First-principles data

hP12-WB2 (P63/mmc), C substituting for B (site 3 of 3), 1 in 32 / PBEsol / substitution energy E_sub 2.94 eV
Cd2TiSnO6 (R3) / PBEsol / theoretical bandgap 2.13 eV
MgZn3Te4 (P-43m) / RPBE / electron band mass 0.11 m0
ordered Mg0.5Cd0.5Al2S4 (F-43m) / r²SCAN / volume per atom 19.1 Å³ per atom
TaMo3S6Se2 (Imm2), neutral Se vacancy, calculated in a cell of 24 atoms / PBE+D3(BJ) / mean density of states in a window of roughly ±0.4 eV centred on E_F 0.305 states/eV per atom
ordered In0.5Ga0.5S0.5Se0.5 (R3m), free-standing 2D crystal, 1-layer-thick film / SevenNet-0+D3(BJ) (machine-learned potential) / cleavage energy 0.29 J/m^2
ordered MgSn0.5Si0.5N2 (I-4) / PBEsol (remark: without LO-TO splitting) / ω_max(Γ) 767 1/cm
ordered Cd0.4Hg0.2Zn0.4Se0.8S0.2 (Cm) / PBEsol / electron band mass 0.06 m0
KScSTe(11-20) slab (R3m), t_film = 6.1 Å / PBE / conduction band minimum below the vacuum level 3.17 eV
2H-Si(10-10) slab, d_slab = 16.7 Å, hydrogen termination / PBEsol / theoretical minimum direct band gap 0.525 eV; vs experiment: bulk Si (Fd-3m): smallest direct gap 3.48 eV
rutile GeO2(100) slab, t_film = 11.2 Å / HSE06 / conduction band minimum below the vacuum level 6.20 eV
Ga3P2As (Cm), (010) surface, 5.8 Å film / PBE+D3(BJ) / theoretical minimum direct band gap 0.655 eV
Ga2CO(11-20) slab (P3m1), t_film = 9.9 Å / WC (remark: doubtful) / mean density of states in a window of roughly ±0.2 eV centred on E_F 0.077 states/eV per atom
ordered In0.5Ga0.5N (Pmc2_1) / MACE-MPA-0 (machine-learned potential) / volume per atom 13.7 Å³ per atom
SnBiSbTe4 (R3m) / PBE (remark: doubtful: the gap is so narrow that the bands may be inverted) / m_h* (harmonic average over directions) 0.064 m0
MoGaSi (P3_212) / PET-OMAD-S (machine-learned potential) / ΔH_f -0.39 eV atom⁻¹
RbGaF4 (I-4m2) / PET-MAD-S 1.6 (machine-learned potential) / ΔH_f -2.93 eV atom⁻¹
Ba2TiSnO6 (Amm2) / rSCAN / theoretical largest gap near E_F 2.691 eV / theoretical highest occupied to lowest unoccupied eigenvalue gap 2.691 eV
Pb4Hf3ZrS12 (Pm) / PBE (remark: doubtful: it includes the strain energy of another functional's geometry) / energy of mixing ΔE_mix (reference states: PbZrS3 and PbHfS3, both in space group Pnma) 0.289 meV per atom
ordered W0.5Mo0.5S2 (Pmmn), free-standing 2D crystal, 1-layer-thick film / PBE / ionization potential (IP) 5.77 eV
ordered Cd0.5Hg0.5S(11-20) slab (P3m1), t_film = 6.3 Å / PBE / conduction band minimum below the vacuum level 4.34 eV
InScSe3(11-20) slab (P6_3/mmc), t_film = 6.5 Å / PBE (remark: doubtful: it includes the strain energy of another functional's geometry) / surface energy σ 0.36 J/m^2
GeSi2N4 (P2_1/m), C atom occupying a N lattice site (site 3 of 4), 1 out of 16 / PBEsol / cell parameter a 7.792 angstrom / cell length b 2.995 angstrom / c-axis length 7.799 angstrom / mean dopant–neighbour distance over the 3 closest atoms 1.846 angstrom / volume change per atom 1.217 %
hexagonal GaTe (P63/mmc), sheet, 2 layers / PBEsol+D3(BJ) / ionization potential (IP) 4.67 eV; vs experiment: GaTe (C2/m): ionisation energy 4.95 eV
ordered In0.5Ga0.5Se (R3m), free-standing 2D crystal, 3L / revPBE+D3(BJ) (remark: doubtful) / ionization potential (IP) 4.96 eV
PtCuAl4(101) slab (P4/mmm), t_film = 10.1 Å / PBE / surface energy σ 1.21 J/m^2
TaNbWP3 (Amm2) / r²SCAN / ΔH_f -0.85 eV atom⁻¹
fluorite-type CoSi2(111) slab (Fm-3m), t_film = 9.2 Å / LDA / nearest-neighbor distance averaged over all atoms 2.277 angstrom / film thickness (nucleus to nucleus) 7.567 angstrom / closest atom–atom distance 2.263 angstrom
ScCuSi (P31m), neutral Cu-on-Si antisite (next to 3 Cu and 6 Sc), calculated in a cell of 27 atoms / LDA / mean density of states in a window of roughly ±0.4 eV centred on E_F 0.386 states/eV per atom
TiWSi4(110) slab (F222), t_film = 6.0 Å / optB86b-vdW / electron work function 4.47 eV
ordered Sn0.5Ge0.5Te(010) slab (Cm), t_film = 6.4 Å / HSE06 / ionization potential (IP) 4.67 eV
B20 NiSi (P213), (001) surface, 6.7 Å film / LDA / electron work function 4.77 eV; vs experiment: NiSi (Pnma): work function 4.82 eV